Computed values

When C4Hf3Mo [No. 166] (under biaxial strain of +2.25% in the (0001) plane) is calculated with PET-MAD-S 1.6 (machine-learned potential), the energy difference ΔE with respect to the unstrained lattice is 18.96 meV atom⁻¹ and the half-trace of the in-plane stress tensor (compression negative) is 11.01 GPa.
When ordered In0.25Al0.75N [No. 6] is calculated with GLLB-SC, the effective mass of electrons is 0.27 m0.
When Al2Ni3Ti3 [No. 6] (under biaxial strain of -1% in the (001) plane) is calculated with DFT (PBEsol), the cell volume per atom is 13.2 Å3/atom.
When diamond cubic Si is calculated with DFT (PBE), the calculated density is 2.281 g/cm3, the nearest-neighbor distance averaged over all atoms is 2.368 angstrom, the lattice constant a is 5.469 angstrom and the shortest Si nearest-neighbor distance is 2.368 angstrom. Experimentally, it has a density of 2.33 g/cm³ (cubic, 298 K) and a = 5.431 Å (298 K).
When spinel MgO4Rh2 is calculated with DFT (PBE) (remark: doubtful: it includes the strain energy of another functional's geometry), the E_form is -1.20 eV atom⁻¹.
When N2SiZn [No. 187] (at 4 GPa) is calculated with TPSS, the average DOS within approximately ±0.2 eV of the Fermi level is 0.360 states/eV per atom and the average vF is 3.608 10⁵ m/s.
When ScGaAl2O6 [R3] (+1% uniaxial strain along [0001]) is calculated with DFT (PBEsol), the cell volume per atom is 9.5 Å3/atom.
When L10 IrV is calculated with DFT (PBE), the average DOS within approximately ±0.4 eV of the Fermi level is 1.090 states/eV per atom.
When Rb2HgBiF6 [Fm-3m] is calculated with revTPSS (remark: doubtful: it includes the strain energy of another functional's geometry), the E_form is -2.17 eV atom⁻¹.
When an ultrathin sheet of Se2V is calculated with HSE06 hybrid DFT, the calculated energy band gap is 0.99 eV.
When ordered Mg0.25Cd0.75O [No. 6] is calculated with DFT (PBEsol), the calculated density is 5.852 g/cm3, the nearest-neighbor distance averaged over all atoms is 2.083 angstrom, the lattice constant a is 5.619 angstrom, the cell length b is 3.500 angstrom, the unit-cell parameter c is 6.141 angstrom and the lattice parameter β (conventional cell) is 90.27 degrees.
We ran r2SCAN+D3(BJ) on Mo3NbSe8 [No. 25] (uniaxial [001] strain of -1.5%) and found that its cell volume per atom is 20.6 Å3/atom.